Calculated properties

According to DFT (r2SCAN), Hf6CoBe2 (space group #71) has a heat of formation of 0.15 eV/atom.

According to r2SCAN+U, Y3CrO6 (space group R-3) has a heat of formation of -3.56 eV/atom.

At the DFT (r2SCAN) level, Sr6NiZn2 (space group I4/m) shows a heat of formation of -0.02 eV/atom.

According to r2SCAN+rVV10, Ruddlesden-Popper Sr3Mn2O7 has a heat of formation of -2.78 eV/atom.